Calculations on Zn on Al's site next to interstitial H in wurtzite AlN (P63mc) (charge -1, spin 1/2, about Cs symmetry, nucleus: Zn with 4 N at 2.01 to 2.04 Å, part of the defect, 2.37 Å from the atom with the most spin) with DD-PBE0 on HSE06 geometries (remark: this charge is never the stable one; the isotropic part lacks core polarization) yield a ⁶⁷Zn Fermi contact parameter a of 2.94 MHz and a ⁶⁷Zn dipolar hyperfine coupling T (A∥ = a_iso + 2T) of 0.29 MHz. Calculations on Rh on the Zn site in wurtzite zinc oxide (charge 0, spin 3/2, about C3v symmetry, nucleus: Zn with 4 O at 1.96 to 1.98 Å, 3.27 Å from the atom with the most spin, mean of 6 alike) with DD-PBE0 on HSE06 geometries (remark: the isotropic part lacks core polarization) yield a ⁶⁷Zn Fermi contact parameter a of -0.79 MHz and a ⁶⁷Zn dipolar hyperfine coupling T (A∥ = a_iso + 2T) of -0.19 MHz. With DFT-HSE06, we obtain for Zn on Sn's site in rutile SnO2 (P42/mnm) (charge 0, spin 1, about C2v symmetry, nucleus: Zn with 4 O at 1.98 to 2.08 Å, part of the defect, 2.32 Å from the atom with the most spin) (remark: a lower, rearranged state exists; the isotropic part lacks core polarization) a ⁶⁷Zn Fermi contact parameter a of -3.97 MHz and a ⁶⁷Zn dipolar hyperfine coupling T (A∥ = a_iso + 2T) of 0.12 MHz.